Simulation summary

amorphous Ru36Ta24C40, melt-quenched, atoms at rest
functional: LDA + Kubo-Greenwood on PBEsol geometries
remark: the same calculation in r2SCAN missed its lab check on glasses; some light atoms bonded to each other; a learned potential made the glass
zero-temperature resistivity: 205 μΩ-cm

a-Ta60C15N25, melt-quenched, atoms at rest
functional: LDA + Kubo-Greenwood on PBEsol geometries
remark: the same calculation in r2SCAN missed its lab check on glasses; a learned potential made the glass
zero-temperature resistivity: 213 μΩ-cm

intermetallic NiAl in No. 221, randomly placed Ar atoms on Al sites, 2.8 per 100 lattice sites, or 6% of the Al sites, atoms at rest, averaged over directions
functional: r2SCAN + Kubo-Greenwood on PBEsol geometries
remark: many defects may have changed form on relaxing
ρ_0: 31.6 μΩ-cm
residual electrical resistivity normalized by defect concentration: 11 μΩ cm per % of sites

a-Ta54Ti36N10, melt-quenched, atoms at rest
functional: LDA + Kubo-Greenwood on PBEsol geometries
remark: the same calculation in r2SCAN missed its lab check on glasses; a learned potential made the glass
zero-temperature resistivity: 135 μΩ-cm

a-Ta36Ti24N40, melt-quenched, atoms at rest
functional: LDA + Kubo-Greenwood on PBEsol geometries
remark: the same calculation in r2SCAN missed its lab check on glasses; one sample is partly crystalline; a learned potential made the glass
zero-temperature resistivity: 216 μΩ-cm

cobalt silicide CoSi2 in No. 225, antisite disorder, long-range order parameter 0.89, where 1 is ordered and 0 random, begun with parallel moments, atoms at rest, averaged over directions, two spin channels in parallel
functional: r2SCAN + Kubo-Greenwood on PBEsol geometries
remark: not checked against measurements; spin mixing could raise it; this functional tends to overestimate metals' moments
ρ_0: 76.5 μΩ-cm

Ru in P63/mmc, randomly placed Zr atoms on Ru sites, 12.0 per 100 lattice sites, atoms at rest, averaged over directions
functional: PBEsol + Kubo-Greenwood
ρ_0: 52.5 μΩ-cm
residual electrical resistivity normalized by defect concentration: 4.4 μΩ cm per % of sites

a-Ti30Al45C25, melt-quenched, atoms at rest
functional: LDA + Kubo-Greenwood on PBEsol geometries
remark: the same calculation in r2SCAN missed its lab check on glasses; some light atoms bonded to each other; a learned potential made the glass
zero-temperature resistivity: 179 μΩ-cm

intermetallic Al3Sc in No. 221, randomly placed Ru atoms on Al sites, 5.8 per 100 lattice sites, or 8% of the Al sites, atoms at rest, averaged over directions
functional: r2SCAN + Kubo-Greenwood on PBEsol geometries
ρ_0: 114 μΩ-cm
residual electrical resistivity normalized by defect concentration: 20 μΩ cm per % of sites

a-Ru36Mo54N10, melt-quenched, atoms at rest
functional: r2SCAN + Kubo-Greenwood on PBEsol geometries
remark: this method missed its lab check on glasses; a learned potential made the glass
zero-temperature resistivity: 117 μΩ-cm

NiSi in Pnma, randomly placed Ga atoms on Si sites, 3.1 per 100 lattice sites, or 6% of the Si sites, atoms at rest, averaged over directions
functional: PBEsol + Kubo-Greenwood
remark: the extrapolation to zero broadening is over 20% unsure; may be somewhat high, as the method gives the perfect crystal a resistivity too
ρ_0: 4.4 μΩ-cm
residual electrical resistivity normalized by defect concentration: 1.4 μΩ cm per % of sites

amorphous Ru72W18C10, melt-quenched, atoms at rest
functional: LDA + Kubo-Greenwood on PBEsol geometries
remark: the same calculation in r2SCAN missed its lab check on glasses; one sample is partly crystalline; a learned potential made the glass
zero-temperature resistivity: 107 μΩ-cm

WC in P-6m2, randomly placed Ta atoms on W sites, 2.9 per 100 lattice sites, or 6% of the W sites, atoms at rest, averaged over directions
functional: r2SCAN + Kubo-Greenwood on PBEsol geometries
remark: the extrapolation to zero broadening is over 20% unsure; may be somewhat high, as the method gives the perfect crystal a resistivity too
ρ_0: 7.9 μΩ-cm
residual electrical resistivity normalized by defect concentration: 2.7 μΩ cm per % of sites

Cu in No. 225, randomly placed Zn atoms on Cu sites, 25.0 per 100 lattice sites, atoms at rest, averaged over directions
functional: r2SCAN + Kubo-Greenwood on PBEsol geometries
ρ_0: 4.2 μΩ-cm
residual electrical resistivity normalized by defect concentration: 0.17 μΩ cm per % of sites

Mo in No. 229, randomly placed In atoms on Mo sites, 12.0 per 100 lattice sites, atoms at rest, averaged over directions
functional: PBEsol + Kubo-Greenwood
ρ_0: 88.9 μΩ-cm
residual electrical resistivity normalized by defect concentration: 7.4 μΩ cm per % of sites

a-Ti36Al54O10, melt-quenched, atoms at rest
functional: LDA + Kubo-Greenwood on PBEsol geometries
remark: the same calculation in r2SCAN missed its lab check on glasses; a learned potential made the glass
zero-temperature resistivity: 193 μΩ-cm